Simulation summary

calcite-type InBO3 (space group R-3c), interstitial H, in the growth that favours it most; r2SCAN with HSE06 band edges; formation energy (charge +1, Fermi level at VBM) -1.63 eV; formation energy (charge -1, Fermi level at VBM) 6.39 eV